Computed values

DFT-r2SCAN predicts that Ta (tantalum metal) in Im-3m, No. 229 (under a constant hydrostatic pressure of 4 GPa, in tension along [100], other stresses relaxed, stress and strain counted from the hydrostatic state) has a d(Ta–Ta) (most elongated Ta–Ta bond, tensile strain ε = 20%) of 3.938 angstrom.